Simulation summary

crystal, symmetry, system, theory, remark, result
h-BN, P63/mmc, -2% uniaxial strain along [1-100], LDA, -, strain energy Es 9.949 meV/atom; uniaxial stress σ (positive in tension) -17.94 GPa
rutile germanium oxide, -, +1% uniaxial strain parallel to [001], PBEsol, -, lowest ω_opt(Γ) (< 0 if imaginary) 151.2 1/cm
Zn2SnSiO6, R3, -, PBE0@PBE, -, computed minimum direct band gap 4.760 eV
Ge2Sb2STe4, Cm, -, r2SCAN, doubtful: it includes the strain energy of another functional's geometry, heat of formation 0.0 eV per atom